Simulation summary

| Compound | Case | Functional | Remark | Hf 4f core-electron binding energy shift (ΔCEBE) relative to the pristine lattice [eV] |
|---|---|---|---|---|
| monoclinic hafnia | vacancy–F complex (VO–FO), charge -1, on the O site with 4 Hf at 2.14 to 2.25 Å and the O site with 3 Hf at 2.04 to 2.14 Å, atom: Hf with 5 O at 2.07 to 2.25 Å and 1 F at 2.22 Å, 1.9 Å from the defect | PBEsol ΔSCF on r²SCAN geometries | such values missed their lab check, which had only other elements; the frozen core may make Hf's shifts 10 to 20% too large | -1.83 |